Task: estimate the r2SCAN+U result for Ba₈Mn₈O₂₃ in Amm2.
Answer: elastic tensor component C44 58.2 GPa, elastic tensor component C55 23.4 GPa and elastic tensor component C66 23.3 GPa

Task: estimate the r²SCAN result for La₂PtAu in Pmc2₁.
Answer: average atomic basin volume of lanthanum from Bader analysis 22.8 Å3, average atomic basin volume of platinum from Bader analysis 30.2 Å3 and average atomic basin volume of gold from Bader analysis 29.7 Å3

Task: estimate the r2SCAN+U result for FeSc₂TiO₆ in P1.
Answer: elastic tensor component C45 -7.5 GPa, elastic tensor component C46 -3.3 GPa and elastic tensor component C56 11.5 GPa

Task: estimate the r²SCAN result for Ti₄CSe₅ in C2/m.
Answer: Ti-3d N(EF) per eV per Ti atom 0.84, C-2p N(EF) per eV per C atom 0.041 and Se-4p N(EF) per eV per Se atom 0.24

Task: estimate the r²SCAN result for LaScNi₂ in R3̄m.
Answer: Sc–Ni nearest-neighbor distance 2.62 Å and La–Ni nearest-neighbor distance 2.96 Å

Q: What does r²SCAN give for Y₆Mn₂Ga in Immm?
A: The closest Mn–Mn contact distance is 2.52 Å, the Y–Mn nearest-neighbor distance is 2.90 Å and the Y–Ga nearest-neighbor distance is 3.10 Å.

Task: estimate the r²SCAN result for Li4ZnSeO6 in C2.
Answer: calculated lowest direct bandgap 3.00 eV

Task: estimate the r²SCAN result for Sc₃Cu₄Ge₄ in Immm.
Answer: color coordinate L* 76, color coordinate a* 0.00, CIELAB b* 0.00 and CIELAB chroma C* 1